Simulation summary

formula & symmetry & functional & result \\
\hline
orthorhombic Ra$_{2}$CdAs$_{2}$ & Cmc2$_{1}$ & r2SCAN+rVV10 & m$_{e}$* (DOS) 0.11 m_e; electron effective density of states (Nc) at 300 K 9.6e+17 per cm³; gap to the next-higher conduction band 1.11 eV; m$_{h}$ 0.45 m_e; density of states effective mass of holes 0.57 m_e; effective density of states in the valence band at 300 K 1.1e+19 per cm³ \\
rhombohedral K$_{3}$AuS$_{2}$ & R-3c & r2SCAN+rVV10 & m$_{e}$* (DOS) 0.77 m_e; electron effective density of states (Nc) at 300 K 1.7e+19 per cm³; gap to the next-higher conduction band 0.60 eV; m$_{h}$ 10 m_e; density of states effective mass of holes 20 m_e; effective density of states in the valence band at 300 K 2.2e+21 per cm³ \\
monoclinic Pr(OH)$_{2}$Cl & P2$_{1}$/m & r²SCAN & m$_{e}$* (DOS) 0.96 m_e; electron effective density of states (Nc) at 300 K 2.3e+19 per cm³; gap to the next-higher conduction band 0.61 eV; m$_{h}$ 1.7 m_e; density of states effective mass of holes 1.8 m_e; effective density of states in the valence band at 300 K 6e+19 per cm³ \\
tetragonal CsAgF$_{3}$ & I4/mcm & r²SCAN & m$_{e}$* (DOS) 4.3 m_e; electron effective density of states (Nc) at 300 K 2.2e+20 per cm³; ΔE to next CB (same spin) 0.00 eV; m$_{h}$ 1.3 m_e; density of states effective mass of holes 2.4 m_e; effective density of states in the valence band at 300 K 9.4e+19 per cm³ \\
rhombohedral Na$_{3}$Rh$_{3}$GeO$_{8}$ & R-3m & r²SCAN & m$_{e}$* (DOS) 2.1 m_e; electron effective density of states (Nc) at 300 K 7.6e+19 per cm³; gap to the next-higher conduction band 0.39 eV; m$_{h}$ 3.3 m_e; density of states effective mass of holes 7.1 m_e; effective density of states in the valence band at 300 K 4.7e+20 per cm³ \\
triclinic Ni(NH$_{2}$SO$_{3}$)$_{2}$·4H$_{2}$O & P-1 & r2SCAN+U+rVV10 & m$_{e}$* (DOS) 10 m_e; electron effective density of states (Nc) at 300 K 8.1e+20 per cm³; ΔE to next CB (same spin) 0.09 eV; spin splitting between the conduction band edges 0.76 eV; m$_{h}$ 13 m_e; density of states effective mass of holes 9.4 m_e \\
Cs2Li2UTe4 & C2/m, no. 12 & r2SCAN+rVV10 & m$_{e}$* (DOS) 6.8 m_e; electron effective density of states (Nc) at 300 K 4.4e+20 per cm³; ΔE to next CB (same spin) 0.22 eV; m$_{h}$ 1.1 m_e; density of states effective mass of holes 2.7 m_e; effective density of states in the valence band at 300 K 1.1e+20 per cm³ \\
tetragonal C$_{14}$H$_{24}$FeKN$_{8}$ & I4/m & r2SCAN+rVV10 & m$_{e}$* (DOS) 14 m_e; electron effective density of states (Nc) at 300 K 1.3e+21 per cm³; ΔE to next CB (same spin) 3.23 eV; spin splitting between the conduction band edges 2.98 eV; density of states effective mass of holes 20 m_e; effective density of states in the valence band at 300 K 2.3e+21 per cm³ \\
monoclinic YTaO$_{4}$ & P2$_{1}$/c & r²SCAN & m$_{e}$* (DOS) 3.7 m_e; electron effective density of states (Nc) at 300 K 1.8e+20 per cm³; gap to the next-higher conduction band 0.00 eV; m$_{h}$ 3.6 m_e; density of states effective mass of holes 6.1 m_e; effective density of states in the valence band at 300 K 3.8e+20 per cm³ \\
TiO(SeO4) & C2/c & r²SCAN & m$_{e}$* (DOS) 5.6 m_e; electron effective density of states (Nc) at 300 K 3.3e+20 per cm³; gap to the next-higher conduction band 0.00 eV; m$_{h}$ 7.2 m_e; density of states effective mass of holes 11 m_e; effective density of states in the valence band at 300 K 9.5e+20 per cm³ \\
Cs3HClF & P21/m & r2SCAN+rVV10 & m$_{e}$* (DOS) 4.1 m_e; electron effective density of states (Nc) at 300 K 2.1e+20 per cm³; gap to the next-higher conduction band 0.21 eV; m$_{h}$ 18 m_e; density of states effective mass of holes 19 m_e; effective density of states in the valence band at 300 K 2.1e+21 per cm³ \\
KAcTeSe & R3m & r2SCAN+rVV10 & m$_{e}$* (DOS) 1.3 m_e; electron effective density of states (Nc) at 300 K 3.9e+19 per cm³; gap to the next-higher conduction band 1.90 eV; m$_{h}$ 1.1 m_e; density of states effective mass of holes 1.9 m_e; effective density of states in the valence band at 300 K 6.6e+19 per cm³ \\